Computed values

* Rb₂Mg₂H₄ClF (I4/mmm): r2SCAN meta-GGA crystallographic density D_x 2.867 g/cm^3, mean nearest-neighbour (NN) spacing 2.307 Å, cell length a 5.974 Å, c-axis length 9.023 Å, average distance between F and its 2 nearest neighbours 2.048 Å, average distance between Cl and its 2 nearest neighbours 2.463 Å
* Cs₂KPdCl₅F (Cm), same cell size and shape as Rb₂KPdCl₅F: HSE06 hybrid DFT (remark: doubtful: the average over energy may be far from the value at the Fermi level itself, and can even change the other way) electronic DOS in a window of about ±0.2 eV centered on the Fermi energy 0.504 states/eV per atom